With r²SCAN, we obtain for a Zn atom (bonded to 4 O; 3.46 Å from the defect) at an O vacancy holding one H (charge -1; as H on metal; the missing O was bonded to 2 In, 1 Ga and 1 Zn; nearest metals In at 2.1 Å, Ga at 2.1 Å, Zn at 2.2 Å, In at 2.3 Å and Zn at 3.3 Å) in amorphous InGaZnO4 (remark: such values missed their lab check; a learned potential made the glass; it may ionize in a larger cell; metals trap two of the electrons, and in HSE06 such forms are almost never as stable as charge +1) a C_Q (e²qQ/h) of ⁶⁷Zn of 19.9 MHz and a quadrupolar asymmetry of 0.44.